compound, symmetry, case, method, remark, result
Ga3AlP4, P3m1, "neutral Ga vacancy (site 6 of 6), 48 atoms/cell", r2SCAN+D3(BJ), -, largest atomic spin magnetic moment 0.393 μ_B
RhAg3Zn4, P4/mmm, "(110) facet, d_slab = 10.8 Å", r2SCAN+D3(BJ)-ATM, doubtful, mean density of states in a window of roughly ±0.2 eV centred on EF 0.319 states/eV per atom
CsUAgSe3, Cmcm, "(110) facet, d_slab = 8.1 Å", r2SCAN meta-GGA, -, ionisation energy 4.47 eV
SrPd2As3P, Imm2, -, DFT (PBEsol), -, mean density of states in a window of roughly ±0.4 eV centred on EF 0.321 states/eV per atom; polycrystalline shear modulus in the Voigt-Reuss-Hill approximation 18.30 GPa; VRH Young's modulus 51.17 GPa; frequency of the highest optical mode at Γ in the computed cell 394.0 cm^-1; Poisson's ratio (Hill) 0.398; longitudinal sound velocity vl (polycrystalline) 4.219 km/s
La9ScSn2, P4/mmm, "neutral Sn vacancy, 24-atom cell", HISS, -, mean density of states in a window of roughly ±0.4 eV centred on EF 1.154 states/eV per atom
Hf2ZrSnS8, Pm, "free-standing 2D crystal, 2-layer stack", PET-OMAD-S+D3(BJ) (machine-learned potential), -, cleavage energy 0.64 J/m2
rock-salt CdS, Fm-3m, "Sr substituting for Cd, 1 in 16", optB88-vdW, -, computed HOMO-LUMO gap 0.157 eV
Nb3Mo3CoCu, R3, -, SOGGA, -, mean density of states in a window of roughly ±0.4 eV centred on EF 1.111 states/eV per atom; spin polarization near EF 4.16 %; largest atomic spin magnetic moment 0.839 μ_B
TaW4Mo, P2_1/m, "neutral W vacancy (next to 3 Mo and 5 W), pure-element reservoirs, 24-atom supercell", rev-vdW-DF2, doubtful: it includes the strain energy of another functional's geometry, ΔEf 4.49 eV
Ag2In, Pnma, "(010) facet, d_slab = 6.3 Å", HISS, -, computed energy gap 0.00 eV
YRhNiB2C, I-4m2, "neutral C interstitial, 30-atom cell", r2SCAN meta-GGA, -, mean density of states in a window of roughly ±0.4 eV centred on EF 0.271 states/eV per atom
MnIr3Al2, P-3m1, "(10-10) surface, 3.7 Å film", optB88-vdW, -, work function φ 4.61 eV
KTlS3, Cc, "Te on the S site (next to 2 S), 1/18 substitution", vdW-DF2, -, computed largest Eg near the Fermi energy 0.885 eV; computed HOMO-LUMO gap 0.885 eV
B1 zirconium mononitride, -, "Se on the N site, 1/27 substitution", r2SCAN+D3(BJ)-ATM, -, mean density of states in a window of roughly ±0.4 eV centred on EF 0.328 states/eV per atom
Zr6IrSe2, P-62m, -, PET-OMat-S (machine-learned potential), -, mean atomic volume 20.2 A^3/atom
InAlPSb, P3m1, -, HSE06 hybrid DFT, -, cell length a 4.241 angstrom; cell length c 14.02 angstrom; mass per unit volume 4.477 g cm⁻³; average nearest-neighbour interatomic distance 2.540 angstrom; shortest interatomic distance d_min 2.376 angstrom